DFT results

Calculations on the (0001) surface of alpha-quartz GeO2 in P3221 (9.5 Å film) with PBE+D3(BJ) (remark: doubtful: it includes the strain energy of another functional's geometry) yield a surface energy of 1.17 J/m^2.
Calculations on Sr$_{2}$RbKCl$_{6}$ in Cmmm, orthorhombic with r2SCAN yield a cell volume per atom of 33.6 A^3/atom.